Computed values

According to TASK on r2SCAN geometries, heavily niobium-doped In2O3 (Ia-3) with 6.25% indium-site substitution (1.9×10²¹ cm⁻³) (periodic array of neutral dopants, site beside 6 O, at the undoped r2SCAN lattice, site symmetry 2, no spin-orbit coupling) (remark: not checked against measurements; another form is close in energy, and other methods may prefer it; the Fermi level is uncertain) has an EF − E_CBM of 1.417 eV.
According to HSE06 on r2SCAN geometries, bulk InAs (F-43m) in which S substitutes for 6.25% of the As (N_S = 1.1×10²¹ cm⁻³) (periodic array of neutral dopants, at the undoped r2SCAN+rVV10 lattice, no spin-orbit coupling) (remark: not checked against measurements; the sampled k-points may miss some valleys) has an EF − E_CBM of 1.500 eV.